[r2SCAN meta-GGA] Ga3AlPSb3 [R3m]: density of states within about 0.2 eV of the Fermi level = 0.032 states/eV per atom
[optB86b-vdW+SOC] MnAu2Sn [Fm-3m]: density of states within about 0.2 eV of the Fermi level = 0.341 states/eV per atom, largest spin moment on one atom = 3.903 μB, largest orbital moment on one atom, in size = 0.014 μB
[r2SCAN meta-GGA] Ta5Al [Cmmm]: density of states within about 0.2 eV of the Fermi level = 0.943 states/eV per atom
[HSE12s] NbPd2 [Immm]: density of states within about 0.2 eV of the Fermi level = 0.484 states/eV per atom, mean Fermi velocity = 6.656 10⁵ m/s
[r2SCAN+SOC] Pd7Pb [Fm-3m], at 4 gigapascals: density of states within about 0.2 eV of the Fermi level = 1.109 states/eV per atom
[SCAN] WNb [R-3m]: density of states within about 0.2 eV of the Fermi level = 1.075 states/eV per atom, mean Fermi velocity = 5.173 10⁵ m/s
[vdW-DF-C09] arsenic monoselenide [F-43m], at 4.5 gigapascals: density of states within about 0.2 eV of the Fermi level = 0.629 states/eV per atom, mean Fermi velocity = 7.245 10⁵ m/s, enthalpy relative to the Cmc21 structure = 550.2 meV/atom
[DFT (PBEsol)] HfZrNi2Au [Cmmm], (001) plane strained biaxially by +1% (remark: doubtful): density of states within about 0.2 eV of the Fermi level = 0.585 states/eV per atom